Simulation summary

Q: What does r2SCAN, from the Fermi surface give for SbTe2 (space group P-3m1)?
A: The average plasma frequency (r2SCAN) is 7.37 eV.